the reaction Al(iPr-amd)(CH3)2* → Al(iPr-amd)(CH3)* + CH3* on Al-terminated θ-CuAl2(001) (iPr-amd: N,N'-diisopropylacetamidinate) was studied in rev-vdW-DF2 (remark: the barrier may be too low, as DFT didn't follow the whole path), where its Al-C distance in the transition state (breaking bond) equals 2.56 Å, its magnitude of the transition state's imaginary frequency (rigid slab) equals 72 cm-1, its net Bader charge on the adsorbate in the transition state equals -0.59 e and its zero-point correction to the forward barrier equals 0.03 eV.
Within rev-vdW-DF2, AlH(CH₃)Cl* dissociation into AlHCl* and CH₃* on the Al/Ni-terminated NiAl(110) surface is found to have a Al-C distance in the transition state (breaking bond) of 2.96 Å, a magnitude of the transition state's imaginary frequency (rigid slab) of 95 cm-1, a net Bader charge on the adsorbate in the transition state of -0.14 e and a zero-point correction to the forward barrier of -0.03 eV.
Within rev-vdW-DF2, the reaction Al(CH3)3Cl* + Ti(CH3)Cl2* → Ti(CH3)2Cl2* + Al(CH3)2Cl* on Al-terminated Al3Ti(110) (remark: the saddle is only one stage's, and another may be higher; DFT didn't follow the whole path) is found to have a Al-C distance in the transition state (breaking bond) of 2.05 Å, a C-Ti distance in the transition state (forming bond) of 2.90 Å, a magnitude of the transition state's imaginary frequency (rigid slab) of 17 cm-1, a net Bader charge on the adsorbate in the transition state of -1.82 e and a zero-point correction to the forward barrier of -0.01 eV.
the reaction Al(acac)(CH3)2* → Al(acac)(CH3)* + CH3* on Al/Co-terminated CoAl(110) (acac: acetylacetonate) was studied in rev-vdW-DF2 (remark: the program warned about an electronic state), where its Al-C distance in the transition state (breaking bond) equals 3.14 Å, its magnitude of the transition state's imaginary frequency (rigid slab) equals 23 cm-1, its net Bader charge on the adsorbate in the transition state equals -1.33 e and its zero-point correction to the forward barrier equals -0.02 eV.
Within rev-vdW-DF2, the reaction Ta(CH3)3Cl* + AlH(CH3)2Cl* → Ta(CH3)4Cl* + AlH(CH3)Cl* on Al-terminated Al3Ta(110) (remark: close to its periodic image, so may depend on the cell's size) is found to have a Al-C distance in the transition state (breaking bond) of 3.21 Å, a Ta-C distance in the transition state (forming bond) of 3.27 Å, a magnitude of the transition state's imaginary frequency (rigid slab) of 87 cm-1, a net Bader charge on the adsorbate in the transition state of -2.62 e and a zero-point correction to the forward barrier of 0.03 eV.